First-principles data

Mg5AgIn2Ga2 (space group P4/mbm) by DFT (r2SCAN) => color coordinate L* 92, color coordinate a* -1, yellowness (b*) 4, C* value in CIELAB color space 4
Y2CuN (space group Cmcm) by DFT (r2SCAN) => color coordinate L* 67, color coordinate a* 2, yellowness (b*) -5, C* value in CIELAB color space 5
Sc$_2$Hf$_2$BiSb (space group I4mm) by DFT (r2SCAN) => color coordinate L* 69, color coordinate a* 9, yellowness (b*) 1, C* value in CIELAB color space 9
Zn$_4$In (space group Cmcm) by DFT (r2SCAN) => color coordinate L* 95, color coordinate a* 0.00, yellowness (b*) -1, C* value in CIELAB color space 1
Ca3BiP (space group P2/m) by r2SCAN+rVV10 => color coordinate L* 67, color coordinate a* 0.00, yellowness (b*) -2, C* value in CIELAB color space 2
ZrIr$_2$Zn (space group P4/mmm) by DFT (r2SCAN) => color coordinate L* 78, color coordinate a* -1, yellowness (b*) 6, C* value in CIELAB color space 6
La$_2$YSb$_3$ (space group Immm) by r2SCAN+rVV10 => color coordinate L* 68, color coordinate a* 0.00, yellowness (b*) 0.00, C* value in CIELAB color space 1
Sr2AlSi (space group Amm2) by DFT (r2SCAN) => color coordinate L* 69, color coordinate a* 9, yellowness (b*) -2, C* value in CIELAB color space 9
ZrPd$_9$Ga$_2$ (space group P4/mmm) by DFT (r2SCAN) => color coordinate L* 83, color coordinate a* -3, yellowness (b*) -1, C* value in CIELAB color space 3
ZrNi$_5$Sb (space group P4/mmm) by DFT (r2SCAN) => color coordinate L* 85, color coordinate a* 0.00, yellowness (b*) 5, C* value in CIELAB color space 5
Ba$_2$RhZnN (space group P2$_1$/m) by r2SCAN+rVV10 => color coordinate L* 69, color coordinate a* 1, yellowness (b*) -1, C* value in CIELAB color space 1
Sr4Pd3Si (space group Pmm2) by DFT (r2SCAN) => color coordinate L* 75, color coordinate a* -4, yellowness (b*) 10, C* value in CIELAB color space 11